Calculated properties

With PBEsol ΔSCF on HSE06 geometries, we obtain for the mean line of the regular In atoms inside the In0.5Ga0.5P in a stack of coherently strained In0.5Ga0.5P on GaAs(001) (remark: one small model of the interface; the alloy is an ordered stand-in) an In 3d binding energy relative to gas-phase InCl3 (solid referenced to the GaAs valence band maximum, gas to the vacuum level) of -8.95 eV.

With DD-r²SCAN, we obtain for interstitial Ti in silicon (Si) (net spin 3 μB at charge +1 and 2 μB at charge 0) (remark: this level is far from its measurements; from an extrapolated curve; such barriers missed their lab check, and real ones can be far lower) a classical barrier for electron capture at charge state +1 (configuration-coordinate diagram) of 0.08 eV.